{"compound": "ZrO2(-111) (monoclinic, clean surface)", "system": "surface Zr atom (bonded to 6 O, and to 2 F of the adsorbate; 0.4 Å below the adsorbate-free surface's top heavy atom) beside reacted XeF2 (split into Xe (on Zr) and 2 × F (on Zr)), coverage = 0.75/nm2", "method": "HSE06 ΔSCF on r2SCAN+rVV10 geometries", "remark": "its lab check passed, but had no case like this; its calibration, in a metal, may not carry over; other products may be lower; less sure for a transition metal in a compound", "core-level Zr 3d5/2 binding energy (from the vacuum level of the adsorbate-free surface, calibrated to one measured line) [eV]": 186.87}